Crystal  Case  Functional  Remark  Transition level below conduction band (+1/-1) [eV]
substitutional fluorine impurity (F_O) in low-density (5.53 g cm⁻³) amorphous InGaZnO4  at an O site originally bonded to Zn at 1.96 Å, In at 2.05 Å, In at 2.07 Å  HSE06 (relaxed in HSE06)  a learned potential made the glass; not checked against measurements; one site in one model; the ion has left its site, so it's more like an interstitial near a neutral vacancy  -0.12